compound  system  functional  harmonic wavenumber (intensity-weighted mean) [cm-1]
Si(100)-(2×1), with one NH2 and one H on each dimer, and every NH2 on the same side of the row  band of the scissor of NH2 bonded to Si (4 modes per cell) at the reacting site before the step N-H* + MoO2Cl2 → N-MoO2Cl* + HCl, 1.2 nm² cell  rev-vdW-DF2  1525